We ran MACE-MPA-0 (machine-learned potential) on As₂FeAlO₆ (space group C2/m, monoclinic) and found that its lowest zone-center optical phonon frequency (negative if imaginary) is -394.8 cm⁻¹.
When SrMgSe₂ (space group R3̄m, rhombohedral) (under biaxial strain of -2.25% in the (0001) plane) is calculated with DFT-PBEsol, the lowest zone-center optical phonon frequency (negative if imaginary) is 119.3 cm⁻¹ and the average electronic part of the relative permittivity is 6.204.
When NiCuAl₃ (space group P3m1, trigonal) is calculated with PET-OMat-S (machine-learned potential), the lowest zone-center optical phonon frequency (negative if imaginary) is 159.5 cm⁻¹.
When SrGaSnH (space group P3m1) is calculated with DFT-PBEsol, the lowest zone-center optical phonon frequency (negative if imaginary) is 105.9 cm⁻¹.
We ran GFN1-xTB (tight binding) on InGa₂As₃ (space group I4̄m2, tetragonal) (under biaxial strain of +1.6% in the (001) plane) and found that its lowest zone-center optical phonon frequency (negative if imaginary) is 37.95 cm⁻¹.
When Ba3Ti2SnO9 (space group Cmmm) is calculated with SevenNet-0 (machine-learned potential), the lowest zone-center optical phonon frequency (negative if imaginary) is -276.8 cm⁻¹.
When PbGe₂SiO₈ (space group C2, monoclinic) is calculated with DFT-PBE, the lowest zone-center optical phonon frequency (negative if imaginary) is 67.00 cm⁻¹.
We ran PET-OMat-S (machine-learned potential) on Ti2Ga (space group P63/mmc) (at 7.5 GPa) and found that its lowest zone-center optical phonon frequency (negative if imaginary) is 85.62 cm⁻¹.
We ran DFT-r2SCAN on NbNiSi (space group F-43m) and found that its lowest zone-center optical phonon frequency (negative if imaginary) is 257.1 cm⁻¹.
We ran PET-MAD-S 1.6+D3(BJ) (machine-learned potential) on ZrPtSi (space group F-43m) (-1.5% biaxial strain in the (001) plane, other dimensions held) and found that its lowest zone-center optical phonon frequency (negative if imaginary) is 234.1 cm⁻¹.
We ran PBEsol+D3 on CdZnAsI (space group R3m, rhombohedral) and found that its lowest zone-center optical phonon frequency (negative if imaginary) is 39.50 cm⁻¹.
We ran MACE-MPA-0 (machine-learned potential) on Cd2In3ScO8 (space group R-3m) and found that its lowest zone-center optical phonon frequency (negative if imaginary) is 84.47 cm⁻¹.